Computed values

1. V_O with 2 added H near the a-Al2O3/a-SiO2 interface, depth in a-Al2O3 = 2.6 Å, relative to interface 1: HSE (remark: one site in one model; a metastable level; the passivant doesn't stay bonded at the defect; this method missed its lab check) trap energy ET − EV for the +1/0 transition, with respect to the a-Al2O3 valence band 1.76 eV
2. As vacancy close to the In0.5Ga0.5As(110)/Al2O3 interface, 0.6 Å into the In0.5Ga0.5As from interface 1, the upper (110) face of In0.5Ga0.5As against Al2O3, at a site bonded to 1 Al + 2 Ga + 1 In: HSE (remark: one site in one model; one charge is only metastable; this method missed its lab check) trap energy ET − EV for the +3/+1 transition, with respect to the a-Al2O3 valence band 3.85 eV, separation between the amorphous Al2O3 conduction-band edge and the +3/+1 trap level, EC − Et 1.59 eV, Et − Ev (+2/+1), In0.5Ga0.5As -0.44 eV, EC − Et (+2/+1, In0.5Ga0.5As) 0.96 eV, trap energy ET − EV for the +2/+1 transition, with respect to the a-Al2O3 valence band 3.66 eV, separation between the amorphous Al2O3 conduction-band edge and the +2/+1 trap level, EC − Et 1.78 eV